Calculated properties

| crystal | space group | method | shear modulus [GPa] | Young's modulus [GPa] | Poisson ratio | density [g/cm³] | hydrostatic bulk modulus [GPa] | universal anisotropy index | expt. |
|---|---|---|---|---|---|---|---|---|---|
| Rh₄PdGa₅ | P4/mmm | DFT-r2SCAN | 62.6 | 170 | 0.36 | 10.5 | 195 | 0.32 | - |
| Ba₂V₂OSe₂F₂ | I4/mmm | DFT-r2SCAN | 43.7 | 109 | 0.25 | 5.69 | 68.0 | 0.51 | - |
| Na₄PuO₄(OH)₃·2H₂O | P1̄ | DFT-r2SCAN | 15.8 | 41.4 | 0.31 | 3.54 | 35.9 | 0.98 | - |
| Y₂CoCuGe₄ | Amm2 | DFT-r2SCAN | 42.7 | 113 | 0.32 | 6.85 | 104 | 0.29 | - |
| Ce₂H₂BrCl₃ | P3m1 | r2SCAN+rVV10 | 17.5 | 43.2 | 0.24 | 4.31 | 21.4 | 4.2 | - |
| C₇H₆ClN₅Zn | Cc | r2SCAN+rVV10 | 5.7 | 15.4 | 0.35 | 1.89 | 16.0 | 3.1 | - |
| CaAlSn | P6₃/mmc | DFT-r2SCAN | 33.5 | 81.2 | 0.21 | 3.96 | 44.2 | 0.29 | - |
| orthorhombic gallium ferrite | Pna2₁ | r2SCAN+U | 76.6 | 203 | 0.32 | 5.51 | 192 | 0.10 | density = 5.53 g/cm³ (orthorhombic, single crystal, X-ray density, Ga(2-x)Fe(x)O3 with x near 1, X-ray diffraction), bulk modulus = 226 GPa (Pc2_1n) |
| NiRu4Ir | Amm2 | DFT-r2SCAN | 164 | 421 | 0.28 | 13.7 | 325 | 0.23 | - |
| SrCo2SbF8 | P-1 | r2SCAN+U | 26.0 | 68.2 | 0.31 | 4.80 | 54.9 | 1.1 | - |
| NbS | I41md | DFT-r2SCAN | 103 | 261 | 0.27 | 6.64 | 188 | 0.08 | - |
| barium perchlorate (Ba(ClO₄)₂) | Fddd | DFT-r2SCAN | 15.6 | 41.5 | 0.33 | 3.64 | 40.1 | 0.58 | Ba(ClO4)2 (hexagonal): density = 3.681 g/cm³ (298 K) |
| BaIr₂Ga₂ | Fddd | DFT-r2SCAN | 35.1 | 93.6 | 0.33 | 10.2 | 88.0 | 0.49 | - |
| Nd₂B₅ | C2/c | DFT-r2SCAN | 76.3 | 189 | 0.24 | 5.94 | 119 | 2.8 | - |
| Cu₄Au₄Ga | I4/mmm | DFT-r2SCAN | 22.2 | 63.5 | 0.43 | 13.9 | 147 | 4.7 | - |
| Ti₂Co₂Pt₂ZnAl | P4̄m2 | DFT-r2SCAN | 82.9 | 217 | 0.31 | 10.4 | 187 | 1.2 | - |